an isolated pair of neutral Al and Ar atoms, lowest electronic state found, head-on collision, by centre-of-mass energy / scalar-relativistic LDA (remark: not checked against measurements) / distance of closest approach r_0 at E = 1 eV: 2.107 angstrom / distance of closest approach r_0 at E = 3 eV: 1.818 angstrom / distance of closest approach r_0 at E = 10 eV: 1.505 angstrom / distance of closest approach r_0 at E = 30 eV: 1.232 angstrom / distance of closest approach r_0 at E = 100 eV: 0.913 angstrom / distance of closest approach r_0 at E = 300 eV: 0.633 angstrom
an isolated pair of neutral Ar and Re atoms, lowest electronic state found, head-on collision, by centre-of-mass energy / scalar-relativistic Hartree-Fock (remark: not checked against measurements) / distance of closest approach r_0 at E = 300 eV: 0.844 angstrom / distance of closest approach r_0 at E = 1000 eV: 0.603 angstrom / distance of closest approach r_0 at E = 3000 eV: 0.4261 angstrom